{"formula": "Ta4Nb3Mo2", "sg": "#2", "xc": "r2SCAN", "electrons per atom (filled shells, Ta 5d)": 3.9, "band centre from the Fermi level (filled shells, Ta 5d) [eV]": -1.88, "electrons per atom (filled shells, Nb 4d)": 4.3, "band centre from the Fermi level (filled shells, Nb 4d) [eV]": -1.83, "electrons per atom (filled shells, Mo 4d)": 5.3, "band centre from the Fermi level (filled shells, Mo 4d) [eV]": -1.99}
{"formula": "Cs2RbMn3Cl9", "sg": "#166", "xc": "r2SCAN+U+rVV10", "electrons per atom (filled shells, Cl 3p)": 5.7, "band centre from the valence band top (filled shells, Cl 3p) [eV]": -2.18}
{"formula": "RbAuPuS3", "sg": "#63", "xc": "r2SCAN+rVV10", "electrons per atom (filled shells, Rb 4p)": 6.0, "band centre from the valence band top (filled shells, Rb 4p) [eV]": -10.78, "electrons per atom (filled shells, Au 5d)": 9.5, "band centre from the valence band top (filled shells, Au 5d) [eV]": -3.89, "electrons per atom (filled shells, Pu 6d)": 2.5, "electrons per atom (filled shells, Pu 5f)": 5.1}
{"formula": "Y2SbO2", "sg": "#139", "xc": "r2SCAN", "electrons per atom (filled shells, Y 4d)": 1.4, "band centre from the Fermi level (filled shells, Y 4d) [eV]": -4.30, "electrons per atom (filled shells, Sb 5s)": 1.7, "band centre from the Fermi level (filled shells, Sb 5s) [eV]": -8.89, "electrons per atom (filled shells, Sb 5p)": 3.8, "band centre from the Fermi level (filled shells, Sb 5p) [eV]": -1.91}
{"formula": "ZrPtAuIn", "sg": "#216", "xc": "r2SCAN", "electrons per atom (filled shells, In 5s)": 1.2, "band centre from the Fermi level (filled shells, In 5s) [eV]": -6.63, "electrons per atom (filled shells, In 5p)": 2.5, "band centre from the Fermi level (filled shells, In 5p) [eV]": -3.69}
{"formula": "Ca2HfZrO6", "sg": "#14", "xc": "r2SCAN", "electrons per atom (filled shells, Hf 5d)": 1.7, "band centre from the valence band top (filled shells, Hf 5d) [eV]": -2.63, "electrons per atom (filled shells, Zr 4d)": 1.8, "band centre from the valence band top (filled shells, Zr 4d) [eV]": -2.63, "electrons per atom (filled shells, O 2p)": 5.1, "band centre from the valence band top (filled shells, O 2p) [eV]": -1.55}
{"formula": "CaLa5Al3", "sg": "#193", "xc": "r2SCAN", "electrons per atom (filled shells, La 5d)": 2.3, "band centre from the Fermi level (filled shells, La 5d) [eV]": -1.35, "electrons per atom (filled shells, La 4f)": 0.1, "band centre from the Fermi level (filled shells, La 4f) [eV]": -0.84, "electrons per atom (filled shells, Al 3p)": 2.3, "band centre from the Fermi level (filled shells, Al 3p) [eV]": -1.22}
{"formula": "ErRuGa3", "sg": "#221", "xc": "r2SCAN", "electrons per atom (filled shells, Ga 4p)": 2.0, "band centre from the Fermi level (filled shells, Ga 4p) [eV]": -3.32}
{"formula": "Rb2PuSe3", "sg": "#12", "xc": "r2SCAN+rVV10", "electrons per atom (filled shells, Rb 4p)": 6.0, "band centre from the valence band top (filled shells, Rb 4p) [eV]": -10.41, "electrons per atom (filled shells, Pu 6d)": 2.3, "electrons per atom (filled shells, Pu 5f)": 5.1, "band centre from the valence band top (filled shells, Pu 5f) [eV]": -1.22, "electrons per atom (filled shells, Se 4p)": 4.7}
{"formula": "Co2Pt", "sg": "#12", "xc": "r2SCAN", "electrons per atom (filled shells, Co 3d)": 7.7, "band centre from the Fermi level (filled shells, Co 3d) [eV]": -2.86, "electrons per atom (filled shells, Pt 5d)": 9.0, "band centre from the Fermi level (filled shells, Pt 5d) [eV]": -3.99}
{"formula": "Al2Ti5N3", "sg": "#166", "xc": "r2SCAN", "electrons per atom (filled shells, Al 3p)": 2.3, "band centre from the Fermi level (filled shells, Al 3p) [eV]": -2.93, "electrons per atom (filled shells, Ti 3d)": 2.7, "band centre from the Fermi level (filled shells, Ti 3d) [eV]": -2.72, "electrons per atom (filled shells, N 2p)": 4.1, "band centre from the Fermi level (filled shells, N 2p) [eV]": -5.54}
{"formula": "Sc4Ag3In2", "sg": "#12", "xc": "r2SCAN", "electrons per atom (filled shells, In 5p)": 2.9, "band centre from the Fermi level (filled shells, In 5p) [eV]": -2.33}
{"formula": "Sr2Ru12P7", "sg": "#174", "xc": "r2SCAN", "electrons per atom (filled shells, Ru 4d)": 7.4, "band centre from the Fermi level (filled shells, Ru 4d) [eV]": -2.66, "electrons per atom (filled shells, P 3p)": 3.4, "band centre from the Fermi level (filled shells, P 3p) [eV]": -5.05}
{"formula": "Pd5In2Ga", "sg": "#55", "xc": "r2SCAN", "electrons per atom (filled shells, Pd 4d)": 9.3, "band centre from the Fermi level (filled shells, Pd 4d) [eV]": -3.18, "electrons per atom (filled shells, In 5s)": 1.1, "band centre from the Fermi level (filled shells, In 5s) [eV]": -6.40, "electrons per atom (filled shells, In 5p)": 2.0, "band centre from the Fermi level (filled shells, In 5p) [eV]": -3.91}
{"formula": "Yb2FeC4", "sg": "Ibam", "xc": "r2SCAN", "electrons per atom (filled shells, Yb 5d)": 1.8, "electrons per atom (filled shells, Yb 4f)": 13.5, "band centre from the Fermi level (filled shells, Yb 4f) [eV]": -0.59, "electrons per atom (filled shells, Fe 3d)": 6.6, "band centre from the Fermi level (filled shells, Fe 3d) [eV]": -2.85, "electrons per atom (filled shells, C 2p)": 3.2}
{"formula": "K4Cd2PbSn", "sg": "#38", "xc": "r2SCAN", "electrons per atom (filled shells, K 3p)": 6.0, "band centre from the valence band top (filled shells, K 3p) [eV]": -15.39, "electrons per atom (filled shells, Cd 4d)": 10, "band centre from the valence band top (filled shells, Cd 4d) [eV]": -9.02, "electrons per atom (filled shells, Pb 6s)": 1.8, "band centre from the valence band top (filled shells, Pb 6s) [eV]": -8.11}